| crystal | case | functional | remark | transition-state Bader charge of the reacting Ti atom [e] | transition-state Bader charge of the reacting N atom [e] | transition-state Bader charge of the reacting C atom [e] | transition-state Bader charge of the reacting H atom [e] |
|---|---|---|---|---|---|---|---|
| TiN(100) (clean surface) | reaction MoO2(acac)2 → C10H13MoO6* + H* (by C-H scission, with the H going to the surface's N; MoO2(acac)2 = bis(acetylacetonato)dioxomolybdenum), surface cell area 1.78 nm² | r²SCAN+rVV10 | crowded by its periodic images | 1.84 | -1.72 | -0.31 | 0.32 |